Simulation summary

Formula  Symmetry  System  Method  Remark  Result  observed
Zr2SnPtSe8  P3m1, no. 156  S(Se) (site 3 of 8), 1-in-32 replacement  r2SCAN+D3(BJ)  -  substitution energy E_sub -0.45 eV  -
SrCaAl4Po8  P422, no. 89  -  DFT (r2SCAN)  -  cell volume per atom 35.5 Å3/atom  -
NiCu7Zn4  P-1  -  hybrid DFT (HSE06)  -  electronic density of states near the Fermi level (within about 0.4 eV) 0.243 states/eV per atom  -
LiSnBr3  P21/m, no. 11  -  PET-OMat-S (machine-learned potential)  -  cell volume per atom 33.8 Å3/atom  -
Pt6Ni5Al  C2/m, no. 12  -  HSE12  -  electronic density of states near the Fermi level (within about 0.4 eV) 0.232 states/eV per atom; spin polarization near the Fermi level -18.45 %; maximum site-projected spin moment 1.448 μB  -
WRhPt3Ni  Cmcm  (010) surface, 14.0 Å film  hybrid DFT (HSE06)  -  electronic density of states near the Fermi level (within about 0.2 eV) 0.615 states/eV per atom  -
Li2MnTeO6  R3, no. 146  Nb(Te), 1-in-4 replacement  r2SCAN+rVV10  -  M_tot per cell 11 μB; maximum site-projected spin moment 2.599 μB  -
MoIr2Co  I4/mmm, no. 139  (100) slab, 5.7-Å-thick slab  vdW-DF-cx  doubtful: it includes the strain energy of another functional's geometry  surface energy σ 3.86 J/m²  -
copper metagermanate  -  Cr(Cu) in a sheet, 1-in-6 replacement  hybrid DFT (HSE06)  doubtful  conduction band minimum below the vacuum level 4.93 eV  -
Li2TaNbO6  P4mm, no. 99  W(Nb), 1-in-4 replacement  hybrid DFT (HSE06)  -  calculated maximum gap around the Fermi energy 3.119 eV; calculated energy gap between occupied and unoccupied states 0.000 eV  -
Ga4SiGeSe2  I-4, no. 82  -  vdW-DF3-opt1  -  formation enthalpy -0.27 eV per atom  -
MnZnF4  P21/c  (010) surface, 4.8 Å film  DFT-PBEsol  not the ground state  maximum site-projected spin moment 4.000 μB  -
MgZrPdAg  F-43m  (110) surface, 4.6 Å film  TM  -  work function 4.08 eV  -
La6CoTe2  P31m, no. 157  -  hybrid DFT (HSE06)  -  electronic density of states near the Fermi level (within about 0.4 eV) 0.818 states/eV per atom  -
MoPt5Cu4  P4/mmm, no. 123  (110) slab, 3.9-Å-thick slab  DFT-PBEsol  -  work function 5.34 eV  -
Pt3TeSe5  -  Bi(Te) in a sheet, 1-in-4 replacement  GFN1-xTB (tight binding)  -  calculated maximum gap around the Fermi energy 0.734 eV; calculated energy gap between occupied and unoccupied states 0.000 eV  -
Nb3Au  P4/mmm, no. 123  (110) slab, 11.9-Å-thick slab  HISS  -  calculated band gap 0.00 eV  bulk Nb3Au (phase not stated): band gap = 0 eV (a metal, no gap)
Rh2BiPS2  P21  -  SCAN+rVV10  -  calculated band gap 0.80 eV  -
Co4Pt3Ni  Immm, no. 71  -  MACE-MPA-0 (machine-learned potential)  -  cell volume per atom 12.9 Å3/atom  -
Co8LiZn3Ge4  I4/mmm  -  hybrid DFT (HSE06)  -  electronic density of states near the Fermi level (within about 0.4 eV) 0.234 states/eV per atom  -
Sc5RhAg4  P4/mmm, no. 123  -  DFT (r2SCAN)  -  a-axis length 3.335 Å; c 17.27 Å  -
Fe7Rh  Im-3m  Ru substituting for Rh, 1 in 4  DFT (r2SCAN)  -  electronic density of states near the Fermi level (within about 0.4 eV) 0.686 states/eV per atom; spin polarization near the Fermi level -53.02 %; M_tot per cell 80.23 μB; maximum site-projected spin moment 2.955 μB  -
Ba3ScTi2O9  P-3m1  neutral N interstitial, 30-atom cell, from the pure elements  r2SCAN+D3(BJ)-ATM  -  ΔE_f 1.72 eV  -
HgZnSeTe  R3m, no. 160  neutral V(Hg) (next to 3 Se and 1 Te), supercell size: 32 atoms, reference: pure elements  DFT (r2SCAN)  -  ΔE_f 2.01 eV  -
TlHCl2  P21/m, no. 11  two-dimensional crystal, 1L  HISS+SOC  -  calculated band gap 4.28 eV  -
Zr2CoS4  Cm, no. 8  P(S) (site 4 of 4), 5% P substitution  DFT (r2SCAN)  -  electronic density of states near the Fermi level (within about 0.4 eV) 0.222 states/eV per atom; spin polarization near the Fermi level -62.90 %; M_tot per cell 6.025 μB; maximum site-projected spin moment 1.708 μB  -
FeSN  Pmn21, no. 31  -  MS1  doubtful: it includes the strain energy of another functional's geometry  enthalpy of mixing ΔH_mix from the Pnnm end members FeN2 and FeS2 87.51 meV atom⁻¹  -
Sr3TaTi2O9  P-3m1  -  PBEsol+DMFT  -  largest lasting magnetic moment of any d shell in the paramagnetic regime 0.164 μB; largest instantaneous d-shell moment m_inst 1.247 μB  -
Hf2Ga2Al  Fdd2  (100) surface, 11.6 Å film  r2SCAN+SOC  -  calculated band gap 0.00 eV  -
SrPb3Ti4O12  Amm2, no. 38  Al(Pb) (site 1 of 3), 1-in-6 replacement  AM05  doubtful: it includes the strain energy of another functional's geometry  substitution energy E_sub -1.29 eV  -
CaNiAgGe  P4/nmm, no. 129  (100) slab, 9.8-Å-thick slab  DFT-PBEsol  -  surface energy σ 0.83 J/m²  -
MgPt2Al  P4/mmm, no. 123  (110) slab, 4.1-Å-thick slab  HSE12s+SOC  -  work function 4.44 eV  -